Simulation summary

compound  method  remark  activation energy (E_a) relative to the adsorbed reactant state [eV]
reaction MoHCp(CO)2* → MoHCp(CO)* + CO* on Mo(110)  RPBE//rev-vdW-DF2  -  0.41
the reaction C2H5* → CH3* + CH2* on Ru(10-15)  r²SCAN+rVV10//rev-vdW-DF2  the same calculation in rev-vdW-DF2 missed its lab check  1.08
direct dissociation of CF* to adsorbed C and adsorbed F over Rh(211)  optB88-vdW//rev-vdW-DF2  the same calculation in rev-vdW-DF2 missed its lab check  0.74
CCHCH(C)O(ads) → CCHCHC(ads) + O(ads) on the Ir(211) surface  optB88-vdW//rev-vdW-DF2  the same calculation in rev-vdW-DF2 missed its lab check  0.40